DFT results

Formula; Space group; Functional; Remark; Enthalpy of mixing ΔH_mix from the C2/m end members Ba6SSe3Te2 and Sr6SSe3Te2 [meV per atom]
BaSr5SSe3Te2; Cm, No. 8; AM05; doubtful: it includes the strain energy of another functional's geometry; 0.800